First-principles data

anatase TiO2(101) without adsorbates, top Ti atom (originally bonded to 5 O) carrying 2 OCH3 (the surface has 2 H on its O atoms), 1.55 nm² cell by r2SCAN+rVV10 → net Bader charge on the Ti atom 2.35 e, sum of the Bader charges of the ligands -1.05 e, outward displacement of the Ti atom 0.38 Å, shortest surface bond of the Ti atom 1.95 Å, number of remaining Ti–surface bonds 4
molybdenite (molybdenum disulfide) (P63/mmc), Ti interstitial by r2SCAN+rVV10 (remark: this charge state isn't settled) → QTAIM charge of the Ti atom with the defect in the 0 charge state 1.44 e